near-interfacial germanium vacancy in a SiO2/Si0.75Ge0.25 heterostructure ((110) orientation, Si0.75Ge0.25 strained to match Si), 2.9 angstroms inside the Si0.75Ge0.25 from interface 1, at a site with 1 Ge and 3 Si bonds; HSE06 hybrid DFT (remark: one site in one model; one charge is only metastable; the defect moves or rebonds away from this site; not converged with the cell's size; this method missed its lab check; includes rebonding); E_T,vert(-3→-2) − E_V(Si0.75Ge0.25) 1.08 eV; mass-weighted atomic displacement on charge capture or emission, ΔQ (-2/-3) 8.7 amu^½ Å